{"formula": "ScAlN2", "sg": "P4/mmm", "case": "-1.5% biaxial strain in the (100) plane", "xc": "PBE", "remark": "without LO-TO splitting", "highest-frequency Γ mode without LO–TO splitting [cm⁻¹]": 649}
{"formula": "HgZnSSe", "sg": "P3m1, no. 156", "case": "(0001)-plane biaxial strain: -1.5%", "xc": "Stillinger-Weber (force field)", "total energy per atom referenced to zero strain [meV/atom]": 3.678, "average in-plane stress (σxx + σyy)/2 (tensile > 0) [GPa]": -1.631}
{"formula": "Na3CaLuSe4", "sg": "P-43m, no. 215", "xc": "SevenNet-l3i5 (machine-learned potential)", "remark": "without LO-TO splitting", "highest-frequency Γ mode without LO–TO splitting [cm⁻¹]": 244}
{"formula": "zirconium dioxide", "sg": "P4_2/nmc, no. 137", "case": "(001)-plane biaxial strain: -1.5%", "xc": "PBEsol", "total (electronic + ionic) dielectric constant": 37.9, "experiment": "unstrained ZrO2 (tetragonal, P42/nmc): static permittivity 26 (ceramic, 298 K, at 100 kHz)"}
{"formula": "SiGe", "sg": "Pmma, no. 51", "case": "at a pressure of 6 GPa", "xc": "HSE06", "calculated lowest direct band-gap energy E_dir [eV]": 1.064}
{"formula": "MoCoNiSi3", "sg": "R3m, no. 160", "xc": "PET-OMAD-S (machine-learned potential)", "cell volume per atom [A^3/atom]": 13.3}
{"formula": "CsRbSnI6", "sg": "F-43m, no. 216", "case": "(111)-plane biaxial strain: -1.5%", "xc": "PBEsol", "lattice parameter a [angstrom]": 11.43, "mass density [g/cm3]": 4.895, "mean NN distance [angstrom]": 3.117, "shortest Sn–X distance (X in the first shell) [angstrom]": 2.863, "maximum first-shell Sn–neighbour separation r_max [angstrom]": 2.863, "strain component in the direction normal to (111) [%]": 0.905}
{"formula": "Sr3CdF8", "sg": "Pm-3m, no. 221", "xc": "PET-MAD-S 1.6 (machine-learned potential)", "vL (polycrystal) [km/s]": 5.089, "transverse acoustic velocity vT in polycrystalline form [km/s]": 2.580, "Debye temperature from elastic constants [K]": 346.3}
{"formula": "Al3Sb2As", "sg": "I-4m2, no. 119", "xc": "PBE", "formation energy per atom [eV per atom]": -0.24}
{"formula": "zirconium monosilicide", "sg": "Cmmm, no. 65", "xc": "vdW-DF-cx", "formation energy per atom [eV per atom]": -0.65, "experiment": "ZrSi (orthorhombic): formation enthalpy -35.4 kcal/mol"}
{"formula": "AgCuIn", "sg": "I4mm", "xc": "PBE", "density of states N(E) averaged over approximately EF ± 0.2 eV [states/eV per atom]": 0.267, "average Fermi velocity [10⁵ m/s]": 11.70}
{"formula": "CuIn3", "sg": "I4/mmm", "xc": "optB88-vdW", "density of states N(E) averaged over approximately EF ± 0.2 eV [states/eV per atom]": 0.426, "average Fermi velocity [10⁵ m/s]": 12.62}